First-principles data

mTASK predicts that Ag₂HgCl₂Br₂ [No. 5] has an electron effective mass of 0.60 electron masses.